First-principles data

With DFT-PBEsol, we obtain for LiBiF6 in P312 (remark: doubtful) a mean Li-site bond distance (CN = 6) of 2.062 angstrom. Calculations on BiMg2Li3O6 in C2/m with DFT-r2SCAN yield a mean Li-site bond distance (CN = 6) of 2.197 angstrom.